Zr2.5Mn2.5Si3 in P6_3/mcm, random solid solution by r2SCAN meta-GGA -> mean atomic volume 16.6 Å³ per atom
Rh0.75Sb1.25Te3 in R-3m, random solid solution by r2SCAN+rVV10 -> mean atomic volume 29.1 Å³ per atom
B0.033Ga0.967P in P6_3mc, random solid solution by r2SCAN meta-GGA -> mean atomic volume 19.9 Å³ per atom
Mg0.938Mn0.062Te in P63mc, random alloy by r2SCAN+rVV10 -> mean atomic volume 33.3 Å³ per atom